DFT results

HSE run on cubic MgYCu₄ (space group F-43m, no. 216) finished: near-Fermi-level density of states (DOS, window half-width ≈ 0.4 eV) = 0.320 states/eV per atom
r²SCAN run on monoclinic Ta₄V₄GaGe₃ (space group P2/m, no. 10) finished: near-Fermi-level density of states (DOS, window half-width ≈ 0.4 eV) = 0.646 states/eV per atom, G_Hill = 103.6 GPa, Young's modulus (Voigt–Reuss–Hill average) = 265.2 GPa, TaVGa–TaVGe mixing energy (Imma endmembers as reference) = -10.76 meV per atom, Poisson's ratio ν_H in the Hill approximation = 0.280, polycrystalline longitudinal sound velocity = 5.502 km/s
PET-OMat-S (machine-learned potential) run on cubic Ba₂Sr₆Au (space group Fm-3m, no. 225) finished: atomic volume = 53.2 Å³/atom
r²SCAN run on Ba3Zn4Ge2 (space group C2/m), neutral Ge vacancy, 27-atom cell finished: average outward displacement of the defect's nearest neighbors = 0.304 Å, greatest distance moved by any host atom = 0.350 Å
GGA-PBEsol run on Y4ScSb5 (space group I4/m) finished: ΔE_f = -1.15 eV atom⁻¹
HSE run on orthorhombic Cu₄TeSe₅ (space group Pmmn, no. 59), substitutional Sb impurity at the Se site (SbSe) (next to 4 Cu), 1 out of 20 finished: near-Fermi-level density of states (DOS, window half-width ≈ 0.4 eV) = 0.449 states/eV per atom
r²SCAN run on monoclinic Au₈Al (space group C2/m, no. 12) finished: near-Fermi-level density of states (DOS, window half-width ≈ 0.4 eV) = 0.294 states/eV per atom
HISS run on tetragonal In₂GeTe (space group I-42d, no. 122), (110) face, 4.5 Å slab finished: computed band gap E_g = 1.96 eV